First-principles data

- glassy InGaZnO4, In atom (bonded to 5 O; 2.81 Å from the defect) at an O vacancy holding one H (charge -1; as H on metal; the missing O was bonded to 3 In and 1 Zn; nearest metals In at 2.1 Å, Zn at 2.3 Å, In at 2.5 Å, In at 2.8 Å and Ga at 3.0 Å): DFT-r2SCAN (remark: such values missed their lab check, which had only other elements; a learned potential made the glass; it may ionize in a larger cell; metals trap two of the electrons, and in HSE06 such forms are almost never as stable as charge +1; includes a lasting rearrangement of the glass; the sign means little, as η is near 1) ¹¹⁵In quadrupolar coupling constant C_Q 163 MHz, EFG asymmetry parameter η 0.98